DFT results

Compound  Space group  System  Method  Remark  Result  lab value
NiZn2Al6  P-62m  (10-10) face, 11.9 Å thick  MGGAC  -  work function 4.60 eV  -
YBiO4  P2/c  -  SevenNet-0+D3(BJ) (machine-learned potential)  -  lowest optical phonon at the zone centre (negative if imaginary) 86.60 cm⁻¹  -
CuSn2As3  Cc  (010) face, 12.4 Å thick  r2SCAN meta-GGA  -  surface energy 0.65 J/m²  -
PtCuZn3  C2/c  (001) face, 8.7 Å thick  HSE06 hybrid DFT  doubtful: it includes the strain energy of another functional's geometry  surface energy 1.05 J/m²  -
Ag2CdSiS4  Pmn21  Tl substituting for Cd, 1 in 4  M08-HX  -  theoretical gap between filled and empty levels 2.641 eV; net spin moment of the cell 1 μB; largest spin moment on one atom 0.259 μB  -
CdSbSe2I  C2/m  -  rev-vdW-DF2  -  theoretical band gap 1.04 eV  -
Fe4Co3  R-3m  (10-11) face, 10.1 Å thick  DFT (PBEsol)  -  theoretical band gap 0.00 eV  -
CsCl-type LiTl  -  (110) face, 21.7 Å thick  HISS  doubtful: it includes the strain energy of another functional's geometry  surface energy 0.58 J/m²  -
CaYPTe  R3m  -  DFT (PBEsol)  -  shear modulus (Hill average) 39.62 GPa; Young's modulus (Hill average) 97.34 GPa; elastic constant C11 113.1 GPa; elastic constant C12 29.96 GPa; elastic constant C13 38.02 GPa; elastic constant C33 99.62 GPa  -
OsCl4  Cmmm  neutral Cl vacancy defect (VCl) (2-fold site), supercell size: 30 atoms  r²SCAN+D3(BJ)-ATM  -  net spin moment of the cell 1 μB; largest spin moment on one atom 1.746 μB  -
Ca2MgCu3As4  P-4m2  Au incorporated on the Cu sublattice (AuCu) (4-fold site), sublattice concentration 1/12  M06-SX  -  density of states within about 0.4 eV of the Fermi level 0.074 states/eV per atom  -
YCuSe2  P21/c  Sr incorporated on the Y sublattice (SrY), sublattice concentration 1/8  DFT (PBEsol)  -  theoretical widest gap near the Fermi level 0.880 eV; theoretical gap between filled and empty levels 0.000 eV  -
Ni2GaGe2  Pmmn  -  DFT (PBEsol)  -  bulk modulus 132 GPa  -
CdSnBi2  I-42d  -  r2SCAN meta-GGA  -  lattice constant a 6.761 Å; lattice constant c 13.39 Å  -
CaAsSe3  P1  Si substituting for As (site 1 of 2), 1 in 6  DFT (PBEsol)  -  lattice constant a 5.744 Å; lattice constant b 5.839 Å; lattice constant c 8.123 Å; mean distance from the doped site to its 3 nearest neighbours 2.323 Å; change in volume per atom 0.633 %  -
Hf2FeCu  Fm-3m  -  r²SCAN+rVV10  -  theoretical band gap 0.00 eV  -
Y2PtSi  Amm2  (010) surface, 7.9 Å film  PET-OMAD-S (machine-learned potential)  -  surface energy 1.28 J/m²  -
PdSnSe4  -  neutral Se-on-Sn antisite defect (SeSn) in a sheet, supercell size: 36 atoms  HSEsol  -  electron affinity 5.06 eV  -
Al6P3As2Sb  Cm  Hg incorporated on the Al sublattice (HgAl) (site 4 of 6), sublattice concentration 1/36  DD-r²SCANH  -  theoretical widest gap near the Fermi level 1.137 eV; largest spin moment on one atom 0.212 μB  -
HfNi3Zn2  P-3m1  -  PET-OMat-S (machine-learned potential)  -  volume 13.3 Å³ per atom  -
Rb2K2BeAs2  R-3m  -  mBEEF  -  electron effective mass 0.31 electron masses  -
TiTaO4  P2/c  (010) face, 11.3 Å thick  DFT (PBEsol)  -  work function 4.11 eV  -
Zr2Nb2CN  P4mm  -  DFT (PBEsol)  -  formation energy -0.71 eV per atom  -
Sc6Sb5Se  C2/m  -  r2SCAN meta-GGA  -  density of states within about 0.4 eV of the Fermi level 0.272 states/eV per atom  -
La2Cu2GeSn  P-6m2  neutral Sn-on-Ge antisite defect (SnGe), supercell size: 24 atoms  DFT (PBEsol)  -  density of states within about 0.4 eV of the Fermi level 0.516 states/eV per atom  -
Na2Ga2GeSe6  Fdd2  Al substituting for Ge, 1 in 4  PET-OMat-S (machine-learned potential)  -  substitution energy -0.99 eV  -
Ti3PN  Cmcm  (110) face, 9.1 Å thick  DFT (PBEsol)  -  work function 3.72 eV  -
Al12Co2Ni  C2/m  -  DFT (PBEsol)  -  mean distance from Co to its 8 nearest neighbours 2.471 Å; mean distance from Ni to its 8 nearest neighbours 2.485 Å  -
Zn2GeSiN4  I-42m  neutral Si-on-Ge antisite defect (SiGe), 40-atom cell, μi = μi(pure element)  HSE06 hybrid DFT  -  formation energy -2.17 eV  -
GaAl2PSb2  Imm2  -  r2SCAN meta-GGA  -  theoretical smallest direct gap 0.907 eV  -
Ag2NiO2  R-3m  -  r2SCAN meta-GGA  doubtful  spin polarisation near the Fermi level 81.14 %  -
Cu2SiS3  Cmc21  (100) face, 10.8 Å thick  HSE06 hybrid DFT  -  theoretical band gap 2.81 eV  bulk Cu2SiS3 (phase not stated): band gap 2.56 eV